Computed values

crystal & space group & case & theory & DOS near E$_F$ (about ±0.4 eV) [states/eV per atom] \\
\hline
ordered Ge$_{0.5}$SiSn$_{0.5}$C & P3m1 & P-on-C substitution (site 1 of 4), 1 out of 12 & r²SCAN+rVV10 & 0.126 \\
RuNiAl$_2$ & P4/mmm & - & GGA-PBEsol & 0.379 \\